## AlAs (F-43m) with Te on 3.12% of the As sites (6.8×10²⁰ cm⁻³), periodic array of neutral dopants, at the undoped r2SCAN lattice, no spin-orbit coupling
DFT (r2SCAN) results
remark: not checked against measurements
folding-corrected band slope dE/dk at the Fermi surface relative to the undoped band's: 1.01
band-unfolding weight on the Fermi surface: 95 %
Te band character at EF: 3.2 %
replaced-atom character of the undoped band at the Fermi surface: 1.3 %

## BAs (F-43m) with Sn on 3.12% of the B sites (1.1×10²¹ cm⁻³), periodic array of neutral dopants, at the undoped r2SCAN lattice, no spin-orbit coupling
DFT (r2SCAN) results
remark: not checked against measurements
folding-corrected band slope dE/dk at the Fermi surface relative to the undoped band's: 0.99
band-unfolding weight on the Fermi surface: 85 %
Sn band character at EF: 7.1 %
replaced-atom character of the undoped band at the Fermi surface: 1.4 %